## CuPt-ordered GaP0.5As0.5, under 0.5 GPa
GW (G0W0@PBE) results
calculated smallest direct gap: 1.861 eV
experiment: GaP0.5As0.5 (alloy, F-43m): smallest direct gap 2.04 eV (polycrystal, 1e+17 carriers per cm³, 300 K, electroreflectance)